Simulation summary

At the HSE level, a-In-Ga-Zn-O (In:Ga:Zn = 3:1:2) containing an O_i defect (site whose relaxed geometry at charge 0 is a peroxide anion, cation neighbors In at 2.15 and 2.17 Å for one O, Zn at 2.00 Å and In at 2.26 Å for its partner) (remark: a learned potential made the glass; not checked against measurements, and a related check on crystals missed; a single hole may be bound too weakly; one site in one model) shows a transition level ε(0/−1) measured down from the CBM of 0.61 eV, a transition level ε(−1/−2) measured down from the CBM of 1.12 eV, a transition level ε(0/−1) measured from the VBM of 1.61 eV and a transition level ε(−1/−2) measured from the VBM of 1.09 eV.
According to HSE06 ΔSCF, an O atom (bonded to 2 Si at 1.59 to 1.67 Å with an angle of 139°; 3.5 Å from the defect's centre; 0.8 Å into the amorphous SiO2 from the Si/SiO2 interface at the channel's lower face) at a Si dangling bond (backed by three Si) (charge -1; 0.4 Å into the Si from the Si/SiO2 interface at the channel's lower face) in a stack of Hf0.5Zr0.5O2 on Si(001) with an interfacial SiO2 layer (remark: atoms' shifts narrowly missed their lab check; one small model of the interface) has an O 1s binding energy shift with respect to the average peak position within the amorphous SiO2 on top of the channel without the defect of -1.24 eV.
According to binary-encounter-Bethe (BEB) theory on Hartree-Fock orbitals with an ωB97M-V threshold, gaseous SnMe3(NEt2) (name: (diethylamido)trimethyltin) (remark: not checked against measurements) has a Maxwellian electron-impact ionization rate coefficient at Te = 2 eV of 8.6e-16 m³/s, a Maxwellian electron-impact ionization rate coefficient at Te = 3 eV of 5.7e-15 m³/s, a Maxwellian electron-impact ionization rate coefficient at Te = 5 eV of 3.4e-14 m³/s and a Maxwellian electron-impact ionization rate coefficient at Te = 10 eV of 1.8e-13 m³/s.
According to LAK on r2SCAN geometries, an O atom (bonded to 1 Ga and 2 Zn; 3.84 Å from the defect) at interstitial H (charge -1; as a hydroxyl; nearest metals Zn at 2.4 Å, Zn at 2.4 Å, Zn at 2.5 Å, Zn at 2.5 Å and Ga at 2.6 Å) in underdense amorphous InGaZnO4 of density 4.75 g/cm³ (remark: such values missed their lab check; a learned potential made the glass; it may ionize in a larger cell; metals trap two of the electrons, and in HSE06 such forms are almost never as stable as charge +1) has a C_Q(¹⁷O) of 4.81 MHz.
At the GGA-PBEsol level, wurtzite AlN with Ti on 4.17% of the cation sites and C on 4.17% of the anion sites (stress-free, one quasi-random Al46Ti2C2N46 cell) shows a stiffened longitudinal acoustic velocity along c of 10.49 km s⁻¹.
At the r2SCAN+rVV10 level, MoCl5 adsorbed on a full inhibitor layer of trimethoxy(propyl)silane (bound by Si(nPr)(OMe)3 → SiC5H13O2* + CH2O* + ½ H2; 2.0 per nm²), less one molecule per cell, on clean W(110) surface (surface cell area 1.48 nm²) (remark: the reference layer relaxed to a lower form) shows a shortest chlorine–tungsten distance, from the molecule to the surface of 2.43 angstrom, a shortest molybdenum–tungsten distance, from the molecule to the surface of 2.58 angstrom, a z(Mo, precursor) − z(top heavy atom, undisturbed layer) of -3.0 angstrom and a Bader charge of the adsorbate of -1.94 e.
According to RPBE, off-center substitutional N at the Si site in TaSi2 (tantalum disilicide) (P6_222) (remark: not checked against measurements) has a ΔEf relative to the most stable N site (Ta-rich limit set by E_f = 0 for a native defect) of 0.00 eV, a ΔEf relative to the most stable N site (Si-rich limit set by E_f = 0 for a native defect) of 2.32 eV and a formation energy relative to the most stable N site, at the midpoint of the chemical potential range of 0.52 eV.
According to HISS, a stack of SiO2 on the polar faces of 4H-SiC (model 3) (interface 1, the Si face, (0001), of 4H-SiC against SiO2) (remark: one small model of the interface; the same calculation in HSE06 missed its lab check) has a valence band offset (VBM of 4H-SiC less that of amorphous SiO2) of 2.89 eV and a conduction band offset (CBM of amorphous SiO2 less that of 4H-SiC) of 1.98 eV.
At the transition-state theory on optB88-vdW//r2SCAN+rVV10 level, the reaction O-H* + Hf(NMe2)4 → O-Hf(NMe2)3* + HNMe2 (Hf(NMe2)4 = tetrakis(dimethylamido)hafnium) at a full inhibitor layer of (dimethylamino)trimethylsilane (bound by SiMe3(NMe2) + H* → SiC3H9* + C2H7N; 3.0 per nm²) on hydroxylated monoclinic ZrO2(-111), with 4.5 bridging OH per nm² (1.33 nm² cell, gas at 10 Pa) (remark: not checked against measurements; from a constrained structure, not a true saddle; with estimated vibrations) shows an Arrhenius activation energy of the reaction from the adsorbed state at 250 °C of 3.99 eV, a log k (base 10, k in s⁻¹) for the surface reaction from the adsorbed state at 250 °C of -31.4 and a log10 of the probability of reaction per gas-surface collision at 250 °C of -42.8.
According to B3LYP-D4/C-PCM, the aqueous-phase water attack that cleaves the Si-O bond of a low-k carbon-doped oxide model (the Si(CH3)2(OH)-OSi(OH)3 cluster) (in neat water with 3 additional explicit waters, associative route) (remark: this method missed its lab check) has a ΔG(lower → upper point) at T = 25 °C using the barrier-determining pair from ωB97M-V of 135.0 kJ mol⁻¹.
According to r²SCAN, an O atom (bonded to 1 In, 1 Ga and 1 Zn; to 1 In, 1 Ga and 2 Zn without the defect; 3.08 Å from the defect) at interstitial H (charge -1; as H on metal; nearest metals Ga at 1.6 Å, Ga at 2.4 Å, Zn at 2.5 Å, Zn at 3.0 Å and In at 3.5 Å) in amorphous In-Ga-Zn oxide (In:Ga:Zn = 2:2:1) (remark: such values missed their lab check; a learned potential made the glass; usually not the lowest form at this charge; includes a lasting rearrangement of the glass) has a C_Q(¹⁷O) of 5.11 MHz and an asymmetry ηQ of the quadrupole coupling tensor of 0.39.
According to r²SCAN, Cu-terminated C2/m CuAl(20-1) with a flat, clean surface (cut with its top layer 0.84 Å above the next (Al) layer, primitive surface cell, cell with β = 125°) (remark: not checked against measurements) has a probability of electron reflection into another band of 0.36.
According to r2SCAN + SOC, β-tungsten monoboride (Cmcm) (relaxed using the r2SCAN functional, c the shortest axis and b the longest) has a ballistic-limit conductance per cross-sectional area, current crossing the (001) plane of 1.22 ×10¹⁵ S/m², a ballistic-limit conductance per cross-sectional area, current crossing the (100) plane of 0.889 ×10¹⁵ S/m², a ballistic-limit conductance per cross-sectional area, current crossing the (010) plane of 0.960 ×10¹⁵ S/m², a ballistic-limit conductance per cross-sectional area, current crossing the (110) plane of 0.909 ×10¹⁵ S/m², a ballistic-limit conductance per cross-sectional area, current crossing the (101) plane of 1.04 ×10¹⁵ S/m² and a ballistic-limit conductance per cross-sectional area, current crossing the (011) plane of 1.17 ×10¹⁵ S/m².
At the ωB97M-V//ωB97X-D3(BJ) level, the gas-phase dissociative electron attachment e⁻ + GaMe3(PMe3) → GaMe3⁻ + PMe3 (remark: not checked against measurements) shows a thermochemical onset at 0 K of 0.91 eV.
At the r2SCAN ΔSCF on r2SCAN+rVV10 geometries level, an O atom (in C6H18HfN3O3; bonded to H and O; donating an H bond to O) of the adsorbed product of the step O-Hf(NMe2)3* + O3 → O-Hf(NMe2)2(NMeCH2-OOOH)* (earlier: Hf(NMe2)4 binds at O-H and loses NMe2 as HNMe2) on hydroxylated monoclinic HfO2(-111), with 2.3 terminal OH and 2.3 bridging OH per nm² (coverage 0.76 per nm²) (remark: its lab check passed, but had no case like this; the product may have lower forms) shows an initial-state part of BE(O 1s) − BE(substrate O 1s) of 2.38 eV.
At the PBE0-D3(BJ)/SMD//B3LYP-D4 level, the attack of aqueous F⁻, accompanied by NH4⁺, on SiO2 (modeled by the Si(OSiH3)2(OH)-OSiH3 cluster) with rupture of the Si–O bond (3 additional explicit water molecules, 1 M preassociated etchant, associative pathway) (remark: this method missed its lab check) shows a Gibbs free energy of the reactant complex relative to the separated reactants at 25 °C of 13.9 kJ mol⁻¹, a ΔG of TS1 for Si-F bond formation at 25 °C with respect to the separate reactants of 49.0 kJ mol⁻¹, a relative Gibbs energy of the intermediate adduct (25 °C, separated reactants taken as zero) of 31.5 kJ mol⁻¹, a Gibbs free energy change ΔG on going from the separated reactants to the second TS (Si–O scission) at 25 °C of 70.8 kJ mol⁻¹ and a free energy of the product complex with respect to the isolated reactants at 25 °C of 20.9 kJ mol⁻¹.
At the rev-vdW-DF2 on r2SCAN+rVV10 geometries level, one HF molecule in a-SiC:H (42 at.% H, Si40C44H60) (remark: not checked against measurements; the glass is a bond-switching model) shows a median permeation barrier over 5 cells (highest point on the lowest-barrier path through the glass, relative to the free gas) of 0.80 eV and a median diffusion barrier over 5 cells (highest point on the lowest-barrier path through the glass, relative to the lowest-energy site) of 1.14 eV.
According to LC-ωPBE-D3(BJ)/SMD//B3LYP-D4, the aqueous cleavage of the Si-O bond of Si(CH3)3-OSi(OH)3 (a cluster model of a silylated oxide or low-k film) by acid hydrolysis with H3O⁺ (reactants plus 3 explicit H2O, etchant conc. 1 M, direct non-adduct route) (remark: this method missed its lab check; probably too high, as the hydronium must stay beside the bond) has a Gibbs free energy of the reactant complex relative to the separated reactants at 25 °C of 25.7 kJ mol⁻¹, a Gibbs energy of the transition state relative to the separated reactants (Si-O forms, Si-O breaks and H transfer, 25 °C) of 99.1 kJ/mol and a free energy of the product complex with respect to the isolated reactants at 25 °C of 47.0 kJ mol⁻¹.
According to ωB97M-V//r2SCAN+rVV10, the reaction N-H* + AlMe2(OiPr) → N-AlMe(OiPr)* + CH4 (first ligand exchange) on AlN(10-10), outermost Al atoms each bonded to one NH2, outermost N atoms each bonded to one H (0.93 nm² supercell) (remark: r2SCAN+rVV10 missed its lab check on barriers; a higher saddle may lie on the way; other bonds change too) has an energy barrier measured from the adsorbed state of 1.37 eV, an apparent barrier referenced to separated reactants of -0.41 eV and a reverse activation energy from the adsorbed products of 2.28 eV.
According to r²SCAN, V_O-mediated F_O diffusion in β-gallium(III) oxide (path: the lowest for long-range travel along one line, charge +3) (remark: the pair may not be bound; not checked against measurements) has a migration barrier of 1.27 eV.
At the rev-vdW-DF2 level, MoO(OH)* → MoO2* + H* on the Mo/N-terminated β-Mo2N(001) surface (remark: this method puts whole depositions too far uphill) shows a reaction energy at infinite separation of the adsorbed species of -0.51 eV.
According to HSE06 on r2SCAN+rVV10 geometries, Ca-doped antipolar orthorhombic Pbca HfO2 with 9.38% Ca on the cation sites and 4.69% charge-compensating O vacancies on the O sites (relaxed lattice parameters and positions (zero stress), one Hf29Ca3O61 SQS, no configurational averaging) (remark: not checked against measurements; the polar phase is strongly distorted; a more distorted form of the stress-free polar phase is lower) has an energy relative to the polar orthorhombic Pca2_1 phase of -12.7 meV per formula unit.
According to transition-state theory on r2SCAN+rVV10, one HF molecule in compacted amorphous SiO2 (at the migration bottleneck of one glass model, inside a ring with 10 Si and 10 O members, centred 1.78 Å from the nearest atom before gas insertion, tightest contact 1.57 Å from guest H to host O) (remark: not checked against measurements; the glass is a bond-switching model; may hold only below about 10^4 Pa; uncertain by an order of magnitude or more; a real film may be far more permeable) has a log₁₀ gas permeability in mol·m/(m²·s·Pa), that cell, dilute limit, 25 °C of -25.6.
At the r²SCAN level, an unsupported 0.23-nm-thick nanosheet with (112) faces, made of Al3Ti (titanium trialuminide) (I4/mmm) (D022 structure, 1 atomic layer, 300 K, current along [1-10]) (remark: not checked against measurements; magnetic here, unlike the bulk, perhaps spuriously) shows a Sharvin conductance per unit width with EF shifted by -0.2 eV of 2.22 G₀/nm, a Sharvin conductance per unit width with EF shifted by -0.1 eV of 2.41 G₀/nm, a Sharvin conductance per unit width with EF shifted by +0.1 eV of 2.60 G₀/nm and a Sharvin conductance per unit width with EF shifted by +0.2 eV of 2.61 G₀/nm.